Calculated properties

Compound  Symmetry  System  Method  Remark  Result
diamond cubic Si  Fd-3m  O on Si's site, charge -1, C2v symmetry, local vibrational mode: the 2nd highest of 2, mostly of atoms other than the defect's O  DFT (r2SCAN)  -  harmonic ¹⁶O → ¹⁸O isotope shift for the defect O atom -2.3 cm-1
4H-silicon carbide  P6$_{3}$mc, hexagonal  complex of a C-on-Si antisite and a Cl atom occupying a C lattice site, 4H polytype, charge +3, Cs symmetry, local vibrational mode: the highest of 4  DFT (r2SCAN)  may lie within the host's longitudinal optical band  harmonic isotope shift ν(¹³C) − ν(¹²C) for substitution of the defect C atom -19.4 cm-1